Computed values

Compound & Space group & Case & Functional & Result \\
\hline
BaSbH & P1 & +3% biaxial strain in the (010) plane & SevenNet-0 (machine-learned potential) & E_strain 5.781 meV/atom; mean in-plane stress σ_∥ (positive = tensile) 1.021 GPa \\
Ta5Pd2 intermetallic & I4/mmm & +2.4% uniaxial strain along [100] & PBEsol & calculated band gap E_g 0.00 eV \\
Ag7Bi3 & C2/m & - & HSE06 & calculated band gap E_g 0.00 eV \\
ordered ReS0.5Se0.5Te & P3m1 & - & r2SCAN+rVV10 & DOS near E_F (about ±0.4 eV) 0.816 states/eV per atom \\